1L-In<sub>2</sub>Te<sub>3</sub> (α-In<sub>2</sub>Se<sub>3</sub> type), in a form with sixfold metals and the middle anion off-centre, on the polar form's lattice | LDA (remark: not checked against measurements; the gap closes away from the polar form, so it's sensitive to the k-mesh) | total energy referenced to the polar state 10.08 meV per 5-atom cell
an α-In2Se3-type monolayer of In2S3, at +2% biaxial strain, in a form with sixfold metals and the middle anion off-centre, on the polar form's lattice | r²SCAN (remark: not checked against measurements) | total energy referenced to the polar state 74.84 meV per 5-atom cell
In<sub>2</sub>S<sub>2</sub>Se quintuple layer of α-In<sub>2</sub>Se<sub>3</sub> type (Se-In-S-In-S from the top), relative to the polar form with its fourfold metal at the bottom, AbCaB form (both metals sixfold, middle anion centred), on the polar lattice | HSE06 on r2SCAN+rVV10 geometries (remark: not checked against measurements) | total energy referenced to the polar state 207.86 meV per 5-atom cell
Al<sub>2</sub>SSe<sub>2</sub> quintuple layer of α-In<sub>2</sub>Se<sub>3</sub> type (Se-Al-Se-Al-S from the top), the polar form is the one with its fourfold metal below, in a form with sixfold metals and the middle anion off-centre, on its own relaxed lattice | PBEsol (remark: not checked against measurements) | total energy referenced to the polar state -31.37 meV per 5-atom cell
an α-In2Se3-type monolayer of GaInTe3 (Te-Ga-Te-In-Te from the bottom), the polar form is the one with its fourfold metal below, in a form with sixfold metals and the middle anion centred (AbCaB), on the polar form's lattice | r2SCAN+rVV10 (remark: not checked against measurements; the gap closes away from the polar form, so it's sensitive to the k-mesh) | total energy referenced to the polar state 512.68 meV per 5-atom cell